Task: estimate the r²SCAN result for LiAg11V12F72 (space group C2/m).
Answer: E_form -2.59 eV/atom

Q: What does r²SCAN+rVV10 give for LaGeSe₃ (space group P2₁/c)?
A: The magnetic moment per atom is 0.00 μB per atom.

Q: What does DD-r²SCANH with spin-orbit coupling give for Bi3TaO7 (space group C2221)?
A: The calculated band gap is 3.38 eV.

Q: What does r²SCAN+rVV10 give for intermetallic Ba₅In₄Bi₅ (space group P4nc) (remark: with most of the surface rearranged)?
A: The elongation ratio of the Wulff shape is 1, the flatness of the equilibrium crystal shape is 1.13, the proportion of the equilibrium particle surface occupied by the dominant facet type is 29 %, the weighted surface energy γ̄ (Wulff shape) is 0.60 J/m^2, the formation energy of a 5 nm nanoparticle is -0.682 eV/atom and the particle sphericity from the Wulff construction is 0.97.